Simulation summary

Crystal & Space group & System & Method & Result & measured \\
\hline
Cs3Co2TaO8 & P-3m1 & - & r2SCAN+U & volumetric mass density 5.51 g/cc; E$_{compound}$ − E$_{competing}$ phases 102 meV/atom & - \\
Cu2ZnSiS4 & Pmn21 & - & DFT-r2SCAN & volumetric mass density 4.04 g/cc; E$_{compound}$ − E$_{competing}$ phases -15 meV/atom; cohesive energy per atom 3.90 eV per atom & density 3.94 g/cm³ (orthorhombic wurtz-stannite, observed) \\
FeNiGe & Cmcm & - & DFT-r2SCAN & net spin moment 0.0 Bohr magnetons per atom & - \\
YbY$_{2}$O$_{4}$Cl & P4/mmm & - & DFT-PBEsol & PBEsol E$_{g}$ of the non-f bands at the Hubbard-I valence 1.4 eV & - \\
Hg$_{3}$Te$_{2}$F$_{2}$ & I2$_{1}$3 & - & DFT-r2SCAN & calculated minimum direct energy gap 1.74 eV & - \\
LuYCu$_{2}$Te$_{4}$ & P2/m & - & r2SCAN+rVV10 & net spin moment 0.0 Bohr magnetons per atom & - \\
La$_{3}$YSe$_{6}$ & R$\bar{3}$c & - & r2SCAN+rVV10 & volumetric mass density 5.99 g/cc; E$_{compound}$ − E$_{competing}$ phases 57 meV/atom; cohesive energy per atom 5.59 eV per atom & - \\
LaLuS$_{3}$ & Cmcm & - & DFT-HSE06 & calculated band gap 1.5 eV & - \\
Li$_{3}$AuS$_{2}$ & P4$_{2}$/mcm & gap: HSE06, wavelength: 1550, thickness: 500 & r2SCAN with independent particles and HSE06's gap, at long wavelengths & independent-particle refractive index in the long-wavelength limit 2.25; static birefringence Δn (IPA) 0.001 & - \\
Hf$_{2}$Co$_{3}$NiSi$_{4}$ & P$\bar{4}$m2 & NM calculation & DFT-r2SCAN & K$_{0}$ 202 GPa & - \\
Na$_{3}$GdCl$_{6}$ & R$\bar{3}$ & - & DFT-PBE & V/N 28 Å³/atom & - \\
RuSe$_{2}$ & P2$_{1}$/m & - & DFT-r2SCAN & net spin moment 0.0 Bohr magnetons per atom & - \\
Rb$_{2}$CrI$_{4}$ & P2$_{1}$/c & - & r2SCAN+rVV10 & calculated band gap 1.3 eV & - \\
IrCuGe$_{4}$ & I4/mcm & - & DFT-r2SCAN & ΔH$_{f}$ 0.1 eV per atom & - \\
Cu$_{3}$VSe$_{4}$ & P$\bar{4}$3m & - & DFT-HSE06 & calculated band gap 1.7 eV & - \\
SrLaFeO$_{3}$ & R$\bar{3}$m & - & r2SCAN+U & ΔH$_{f}$ -2.6 eV per atom & - \\
KGdPdO$_{3}$ & C2/m & - & r2SCAN+rVV10 & K$_{0}$ 91 GPa & - \\
delafossite CuAlO$_{2}$ & R$\bar{3}$m & - & DFT-r2SCAN & volumetric mass density 5.14 g/cc; E$_{compound}$ − E$_{competing}$ phases -30 meV/atom; cohesive energy per atom 5.58 eV per atom & density 5.104 g/cm³ (rhombohedral, X-ray) \\
MgSbS$_{2}$Br & C2/m & - & DD-RSH-CAM with spin-orbit coupling & offset of the lowest direct gap above the band gap calculated with DD-RSH-CAM 0.06 eV & - \\
Sr$_{2}$IrH$_{5}$ & I4mm & - & DFT-r2SCAN & ΔH$_{f}$ -0.7 eV per atom & - \\
Cu$_{2}$NiSn$_{3}$S$_{8}$ & R$\bar{3}$m & - & DFT-r2SCAN & net spin moment 0.0 Bohr magnetons per atom & - \\
TlSr$_{2}$Ta$_{3}$O$_{11}$ & P6$_{3}$/m & - & DFT-HSE06 & calculated band gap 4.5 eV & - \\
RbTlPb$_{2}$F$_{6}$ & Pmc2$_{1}$ & - & r2SCAN+rVV10 & ΔH$_{f}$ -2.5 eV per atom & - \\
Ag2LaAlS4 & I-42m & - & r2SCAN+rVV10 & volumetric mass density 4.99 g/cc; E$_{compound}$ − E$_{competing}$ phases 59 meV/atom; cohesive energy per atom 4.55 eV per atom & - \\